Computed values

Task: estimate the LAK on r²SCAN geometries result for a Zn atom (bonded to 3 O at 1.86 to 1.87 Å) in low-density amorphous structure of InGaZnO4 at 4.75 grams per cubic centimetre (pristine, quenched model 1) (remark: such values missed their lab check; a learned potential made the glass).
Answer: quadrupole coupling C_Q of ⁶⁷Zn 58.2 MHz